Simulation summary

MACE-MPA-0 (machine-learned potential) run on ScCd3AlO6 (R3m) finished: formation enthalpy = -2.11 eV/atom
PET-OMAD-S (machine-learned potential) run on ordered In0.5Al1.5NAs (Cmm2) (remark: doubtful: it relaxed to a cell whose proportions differ from the given one's by over 8%) finished: formation enthalpy = -0.44 eV/atom